Computed values

We ran r²SCAN on TiCoRhSi [F-43m] and found that its V/N is 12.9 A^3/atom.